Task: estimate the r2SCANh result for NdPaO4 (R-3m).
Answer: electronic permittivity 4.66, lowest optical vibration at Γ 109 cm⁻¹ and highest vibration at Γ, with the longitudinal shift 655 cm⁻¹

Q: What does r2SCAN0 give for K2HfO3 (Pmc21)?
A: The electronic permittivity is 2.53, the lowest optical vibration at Γ is -14 cm⁻¹ and the highest vibration at Γ, with the longitudinal shift is 801 cm⁻¹.

Q: What does DFT-HSE06 give for Ag3Ir5S9 (R-3)?
A: The electronic permittivity is 10.52, the lowest optical vibration at Γ is 17 cm⁻¹ and the highest vibration at Γ, with the longitudinal shift is 430 cm⁻¹.

Task: estimate the DFT-HSE06 result for Sr3V2O8 (R-3m).
Answer: electronic permittivity 3.41, lowest optical vibration at Γ -74 cm⁻¹ and highest vibration at Γ, with the longitudinal shift 1000 cm⁻¹

Q: What does DFT-r2SCAN give for Bi2Ge3Te6 (R-3m)?
A: The electronic permittivity is 39.13.

Task: estimate the DFT-r2SCAN result for K3Y2ScS6 (C2/m).
Answer: electronic permittivity 4.64, lowest optical vibration at Γ 106 cm⁻¹ and highest vibration at Γ, with the longitudinal shift 338 cm⁻¹

Task: estimate the r2SCANh result for InGa7N8 (Cm).
Answer: electronic permittivity 5.38, lowest optical vibration at Γ 118 cm⁻¹ and highest vibration at Γ, with the longitudinal shift 741 cm⁻¹

Task: estimate the DFT-r2SCAN result for SbS2 (C2/m).
Answer: electronic permittivity 10.68

Q: What does DFT-r2SCAN give for RbBa2TiO4F (I4/mcm)?
A: The electronic permittivity is 3.31, the lowest optical vibration at Γ is 57 cm⁻¹ and the highest vibration at Γ, with the longitudinal shift is 793 cm⁻¹.

Task: estimate the r2SCANh result for Bi3AlO6 (Cmc21).
Answer: electronic permittivity 5.01, lowest optical vibration at Γ -102 cm⁻¹ and highest vibration at Γ, with the longitudinal shift 817 cm⁻¹

Task: estimate the PBEsol+U result for K5MnZrNbO5F6 (P4).
Answer: electronic permittivity 3.20, lowest optical vibration 44 cm⁻¹, highest vibration at Γ, with the longitudinal shift 859 cm⁻¹, largest principal refractive index 1.86 and largest principal Born charge of Zr 7.58 e

Task: estimate the PBE0 result for LuCdF5 (P21/c).
Answer: electronic permittivity 2.47, lowest optical vibration at Γ 51 cm⁻¹ and highest vibration at Γ, with the longitudinal shift 512 cm⁻¹